[HISS] H at an interstitial site in amorphous In-Y oxide (In:Y = 5:1 at. ratio), mean of the values at the individual sites (remark: a learned potential made the glass; not checked against measurements; only 4 of 12 sites gave a value; a larger cell would probably lower r2SCAN's barrier at some sites): easiest single-hop barrier for conversion of metal-bound hydrogen to hydroxyl, charge state -1 = 1.23 eV